[DFT (r2SCAN)] LaIr2Ga5 [Immm]: quadrupole coupling size (Ir) = 147 MHz, highest NQR line (Ir) = 73.4 MHz
[r2SCAN shifted to the HSE06 gap] TlCr4VS8 [Cm]: direct absorption at 589 nm = 16 per μm
[r2SCAN+rVV10] Ba4AuI2Br [P2/m], 197Au Mössbauer spectrum: quadrupole splitting (Au) = -0.39 mm/s, field gradient Vzz (Au) = -3.25 ×10²¹ V/m², field gradient's asymmetry (Au) = 0.95
[DFT (r2SCAN)] CaYPt4 [F-43m]: field gradient Vzz (Pt) = -23.8 ×10²¹ V/m², field gradient's asymmetry (Pt) = 0.00
[DFT (r2SCAN)] La3Rh2 [R-3]: states at Fermi level = 0.65 per eV per atom, unenhanced Sommerfeld coefficient = 7.65 mJ/(mol K²)
[DFT (r2SCAN)] CrCo [Pm-3m]: electrons per atom (filled shells, Cr 3d) = 5.2, band centre from the Fermi level (filled shells, Cr 3d) = -2.05 eV, electrons per atom (filled shells, Co 3d) = 7.7, band centre from the Fermi level (filled shells, Co 3d) = -2.33 eV
[r2SCAN with HSE06 band edges] Ca2HfZrO6 [P21/c], La on Ca's site, in the growth that favours it most (remark: further charges may be stable): formation energy with Fermi level at valence band top (charge 0) = 0.83 eV
[DFT (r2SCAN)] Dy2Au2In [P4/mbm], 197Au Mössbauer spectrum: quadrupole splitting (Au) = 2.27 mm/s, field gradient Vzz (Au) = 20.2 ×10²¹ V/m², field gradient's asymmetry (Au) = 0.62